- Fe2P-type Pt2Ge(10-10) slab, 11.8 Å film: DFT (PBE) mean NN distance 2.501 Å, film thickness measured between the outermost atomic centers 10.11 Å, shortest nearest-neighbor distance 2.391 Å